methylated amorphous SiO₂ as a model for SiOCH, with 2.8 Si–CH₃ nm⁻² and 1.4 OH nm⁻², (dimethylamino)dimethyl(octyl)silane adsorbed, cell footprint 2.90 nm² by optB88-vdW//r²SCAN+rVV10 (remark: not checked against measurements; one patch of a glass that a learned potential made; the slab may have a lower form) -> molecular E_ads, negative for exothermic adsorption -1.41 eV
OH/NH-covered β-Si₃N₄(0001), with 6.0 OH nm⁻² and 6.0 NH nm⁻², trimethoxy(propyl)silane adsorbed, cell footprint 1.50 nm² by optB88-vdW//r²SCAN+rVV10 (remark: not checked against measurements; the slab has a lower form) -> molecular E_ads, negative for exothermic adsorption -1.23 eV
bare Ru(0001), trichloro(cyclopentadienyl)hafnium adsorbed, 1.01 nm² cell by rev-vdW-DF2//r²SCAN+rVV10 (remark: this method missed its lab check on desorption; the adsorbed molecule has a nearly broken bond) -> molecular E_ads, negative for exothermic adsorption -3.04 eV
bare W(110), tricarbonyl(1,3-cyclohexadiene)ruthenium adsorbed, 1.13 nm² cell by RPBE//r²SCAN+rVV10 (remark: not checked against measurements) -> molecular E_ads, negative for exothermic adsorption -2.39 eV